First-principles data

HgCd2SeS2 (Cmc21), (100) surface, ending in CdS over CdS, from the bulk band edges
functional: r2SCAN+rVV10
electron affinity (EA): 5.27 eV

3R-MoSe2 (R3m), (0001) surface, ending in Se over Mo, from the bulk band edges
functional: r2SCAN+rVV10
electron affinity (EA): 4.12 eV

Ba2MnS3 (Pnma, orthorhombic), (001) surface, Mn termination above S, from the bulk band edges
functional: r2SCAN+rVV10
electron affinity (EA): 3.04 eV

scheelite-type HfSiO4 (I41/a, tetragonal), (001) surface, 2 O termination above HfSi, from the bulk band edges
functional: r2SCAN meta-GGA
electron affinity (EA): 2.58 eV

alpha-BaZr(PO4)2 (C2/m), (100) surface, ending in O over O and P, from the bulk band edges
functional: HSE06 hybrid DFT
electron affinity (EA): 4.32 eV

CsTbS2 (R-3m, rhombohedral), (10-14) surface, S termination above CsTb, from the bulk band edges
functional: r2SCAN+rVV10
remark: 4f levels left out
electron affinity (EA): 2.28 eV

MoO3 (Pc), (10-1) surface, ending in half a plane of O over O, from the bulk band edges
functional: r2SCAN meta-GGA
electron affinity (EA): 5.96 eV
experiment: MoO3 (Pnma): electron affinity 6.4 eV

C12H12BN8Tl (P-1, triclinic), (100) surface, Tl termination above H, from the bulk band edges
functional: HSE06 hybrid DFT
electron affinity (EA): 0.53 eV

Ba2(O2)F2 (C2/m, monoclinic), (001) surface, F termination above Ba, from the bulk band edges
functional: r2SCAN meta-GGA
electron affinity (EA): 1.01 eV

CrBO3 (R-3c), (10-14) surface, ending in O over CrBO, from the bulk band edges
functional: r2SCAN+U
electron affinity (EA): 4.20 eV

Mg2PdF8 (C2/m, monoclinic), (001) surface, 2 F termination above MgF2, from the bulk band edges
functional: HSE06 hybrid DFT
electron affinity (EA): 6.45 eV

α-ZnP2, (101) surface, Zn (out of ZnP) termination above P (out of ZnP) and P, from the bulk band edges
functional: HSE06 hybrid DFT
electron affinity (EA): 3.44 eV

PbFCl-type TbOCl, (001) surface, Cl termination above Tb, from the bulk band edges
functional: r2SCAN meta-GGA
remark: 4f levels left out
electron affinity (EA): 2.18 eV

patrónite (VS4), (11-1) surface, 2 S termination above S, from the bulk band edges
functional: HSE06 hybrid DFT
electron affinity (EA): 3.51 eV

Na3BS3 (C2/c, monoclinic), (001) surface, half a plane of Na termination above BS3, from the bulk band edges
functional: r2SCAN meta-GGA
electron affinity (EA): 1.02 eV

Sr6YRh(BO3)6 (R-3, rhombohedral), (10-11) surface, half a plane of YO2 termination above B, from the bulk band edges
functional: HSE06 hybrid DFT
electron affinity (EA): 1.63 eV

SrGeO3 (P21/c, monoclinic), (012) surface, O termination above 3 O, from the bulk band edges
functional: r2SCAN meta-GGA
electron affinity (EA): 2.71 eV

BiNiO3 (P21/m, monoclinic), (110) surface, O termination above O and 2 Ni, from the bulk band edges
functional: HSE06 hybrid DFT
electron affinity (EA): 5.91 eV

α-Sr2P2O7, (001) surface, SrO2 termination above P, from the bulk band edges
functional: HSE06 hybrid DFT
electron affinity (EA): 0.07 eV

Cu2MgGeSe4 (I-42m, tetragonal), (110) surface, Se termination above 2 Cu, from the bulk band edges
functional: HSE06 hybrid DFT
electron affinity (EA): 5.05 eV

Ba2Zn2O2TeSe (P3m1, trigonal), (10-10) surface, half a plane of Zn2O2 termination above BaSe, from the bulk band edges
functional: r2SCAN meta-GGA
electron affinity (EA): 2.73 eV

Ga2GeO4 (Ama2), (100) surface, ending in half a plane of GeO over O, from the bulk band edges
functional: r2SCAN meta-GGA
electron affinity (EA): 3.22 eV

HgZnTe2 (P-4m2, tetragonal), (100) surface, HgTe termination above ZnTe, from the bulk band edges
functional: r2SCAN+rVV10
electron affinity (EA): 4.65 eV

Ca3Mn2O6 (I4/mmm), (101) surface, ending in MnO over O, from the bulk band edges
functional: r2SCAN+U
electron affinity (EA): 2.86 eV